Simulation summary

Formula  Case  Theory  Remark  Energy of reaction for ligand uptake [eV]
InF$_3$ (01$\bar{1}$2) surface  reaction In(OCH3)* + F* + Si(CH3)3(OCH3)(g) → In(OCH3)2* + SiF(CH3)3(g) at a top In atom (originally bonded to 6 F), periodic surface cell, 1.17 nm² in area  HSE06-D3(BJ)//r2SCAN+rVV10  not checked against measurements  -0.30
fluorinated (0001)-oriented alpha-phase Al$_2$O$_3$, fluorine areal density 15.3×10¹⁴ cm⁻²  reaction AlBr2* + F* + HBr(g) → AlBr3* + HF(g) at a top Al atom (originally bonded to 3 O and 3 F), periodic surface cell, 1.37 nm² in area  ωB97M-V//r2SCAN+rVV10  not checked against measurements; a state may be metastable  1.24
HfF$_4$ (100) surface  reaction Hf(acac)3* + F* + Hacac(g) → Hf(acac)4* + HF(g) at a top Hf atom (originally bonded to 6 F), periodic surface cell, 1.52 nm² in area  HSE06-D3(BJ)//r2SCAN+rVV10  not checked against measurements; a state may be metastable; crowded by its periodic images  0.80
α-cristobalite SiO$_2$(101) with an F coverage of 4.9 nm⁻²  reaction Si* + F* + NH3(g) → Si(NH2)* + HF(g) at a top Si atom (originally bonded to 3 O and 1 F), periodic surface cell, 1.63 nm² in area  r2SCAN+rVV10  not checked against measurements  0.78
(100) ScF$_3$ at the fivefold site  reaction Sc* + F* + SiCl4(g) → ScCl* + SiFCl3(g) at a top Sc atom (originally bonded to 5 F), periodic surface cell, 1.62 nm² in area  HSE06-D3(BJ)//r2SCAN+rVV10  not checked against measurements  -0.39
fluorinated β-Ga$_2$O$_3$(010) with 11.6 F/nm²  reaction Ga(OCH3)2* + F* + Si(CH3)3(OCH3)(g) → Ga(OCH3)3* + SiF(CH3)3(g) at a top Ga atom (originally bonded to 3 F and 2 O), periodic surface cell, 1.37 nm² in area  RPBE//r2SCAN+rVV10  not checked against measurements; a state may be metastable; the surface is metastable, as it has a lower form  0.04
LaF$_3$ (0001) surface  reaction La(hfac)2* + F* + Hhfac(g) → La(hfac)3* + HF(g) at a top La atom (originally bonded to 9 F), periodic surface cell, 1.33 nm² in area  rev-vdW-DF2//r2SCAN+rVV10  not checked against measurements; a state may be metastable; crowded by its periodic images  0.69
bare r-SnO$_2$(110) (r = rutile)  reaction Sn(OCH3)* + CH3OH(g) → Sn(OCH3)2* + H* (on O) at a top Sn atom (originally bonded to 5 O), periodic surface cell, 1.29 nm² in area  HSE06-D3(BJ)//r2SCAN+rVV10  not checked against measurements; a state may be metastable; sensitive to the slab's thickness  0.21
NiCl$_2$(10$\bar{1}$4) with one added NiCl$_2$ unit  reaction Ni* + pyridine(g) → Ni(py)* (py = pyridine) at the added Ni atom (originally bonded to 4 Cl), periodic surface cell, 1.44 nm² in area  r2SCAN+rVV10  not checked against measurements  -2.11
Co(0001) carrying one adatom  reaction CoCl2* + CO(g) → CoCl2(CO)* at the added Co atom (originally bonded to 3 Co), periodic surface cell, 1.31 nm² in area  rev-vdW-DF2//r2SCAN+rVV10  not checked against measurements; a state may be metastable  -1.64
bare a-HfO$_2$ slab  reaction Hf(hfac)3* + Hhfac(g) → Hf(hfac)4* + H* (on O) at a top Hf atom (originally bonded to 5 O), periodic surface cell, 1.19 nm² in area  HSE06-D3(BJ)//r2SCAN+rVV10  not checked against measurements; a state may be metastable; crowded by its periodic images; one patch of a glass that a learned potential made  -0.69
ZnF$_2$ (110) surface  reaction Zn(CH3)* + F* + Al(CH3)3(g) → Zn(CH3)2* + AlF(CH3)2(g) at a top Zn atom (originally bonded to 5 F), periodic surface cell, 1.65 nm² in area  RPBE//r2SCAN+rVV10  not checked against measurements; a state may be metastable  0.54
β-ZrF4(100)  reaction Zr* + F* + HCOOH(g) → Zr(HCOO)* + HF(g) at a top Zr atom (originally bonded to 6 F), 1.54 nm² cell  r2SCAN+rVV10  not checked against measurements  -0.51
α-AlF$_3$(01$\bar{1}$2) + 1 AlF$_3$  reaction Al* + F* + HI(g) → AlI* + HF(g) at the added Al atom (originally bonded to 5 F), periodic surface cell, 1.92 nm² in area  r2SCAN+rVV10  not checked against measurements  0.51
(111)-oriented bixbyite In$_2$O$_3$ with a clean surface  reaction In(SCH3)2* + CH3SH(g) → In(SCH3)3* + H* (on O) at a top In atom (originally bonded to 5 O), periodic surface cell, 1.78 nm² in area  HSE06-D3(BJ)//r2SCAN+rVV10  not checked against measurements; a state may be metastable  -1.34
HfF$_4$(100) with one added HfF$_4$ unit  reaction HfBr2* + F* + HBr(g) → HfBr3* + HF(g) at the added Hf atom (originally bonded to 6 F), periodic surface cell, 1.52 nm² in area  rev-vdW-DF2//r2SCAN+rVV10  not checked against measurements  0.31
Ir(111) carrying one adatom  reaction IrCl2* + PMe3(g) → IrCl2(PMe3)* at the added Ir atom (originally bonded to 3 Ir), periodic surface cell, 1.59 nm² in area  rev-vdW-DF2//r2SCAN+rVV10  not checked against measurements; a state may be metastable  -2.43
GaF$_3$ in the amorphous phase  reaction Ga(acac)2* + F* + Sn(acac)2(g) → Ga(acac)3* + SnF(acac)(g) at a top Ga atom (originally bonded to 5 F), periodic surface cell, 1.39 nm² in area  RPBE//r2SCAN+rVV10  not checked against measurements; a state may be metastable; crowded by its periodic images; one site of one small amorphous model  0.70
(100)-oriented CaO with a clean surface  reaction Ca* + HCOOH(g) → Ca(HCOO)* + H* (on O) at a top Ca atom (originally bonded to 5 O), periodic surface cell, 1.37 nm² in area  rev-vdW-DF2//r2SCAN+rVV10  not checked against measurements  -2.07
CaF2(111)  reaction Ca(CH3)* + F* + CH4(g) → Ca(CH3)2* + HF(g) at a top Ca atom (originally bonded to 7 F), 1.52 nm² cell  HSE06-D3(BJ)//r2SCAN+rVV10  not checked against measurements  3.07
YF$_3$ (010) surface  reaction Y(NMe2)* + F* + HNMe2(g) → Y(NMe2)2* + HF(g) at a top Y atom (originally bonded to 8 F), periodic surface cell, 1.66 nm² in area  ωB97M-V//r2SCAN+rVV10  not checked against measurements; a state may be metastable  1.50
surface-fluorinated wurtzite ZnO(10$\bar{1}$0), θ(F) = 11.9 nm⁻²  reaction ZnBr* + F* + HBr(g) → ZnBr2* + HF(g) at a top Zn atom (originally bonded to 4 F and 1 O), periodic surface cell, 1.34 nm² in area  HSE06-D3(BJ)//r2SCAN+rVV10  not checked against measurements; a state may be metastable; the surface is metastable, as it has a lower form  -0.70
AlOF in the amorphous phase  reaction Al(NH3)* + NH3(g) → Al(NH3)2* at a top Al atom (originally bonded to 4 F and 2 O), for a reconstructed variant of the surface, lateral cell area 1.39 nm²  HSE06-D3(BJ)//r2SCAN+rVV10  not checked against measurements; a state may be metastable; one site of one small amorphous model  -0.30
LiF (100) surface  reaction Li* + CO(g) → Li(CO)* at a top Li atom (originally bonded to 5 F), periodic surface cell, 1.18 nm² in area  HSE06-D3(BJ)//r2SCAN+rVV10  not checked against measurements  -0.19